Calculated properties

## a free-standing (101) film of 8 cation layers cut from polar orthorhombic (Pca21) HfO2, polar axis c, with 4 H2O taken up on each face and 1 × (H⁺ taken off on the positive face and H⁺ added on the negative face) per 36 Å² cell
one-shot HSE06 on r²SCAN+rVV10 orbitals and geometries results
remark: not checked against measurements; some molecules are loosely bound and turn easily; sensitive to the arrangement of H; the k-mesh can miss a band edge
electron affinity (from the bulk band edge, polarization's positive face): 1.11 eV
electron affinity (from the bulk band edge, polarization's negative face): -0.49 eV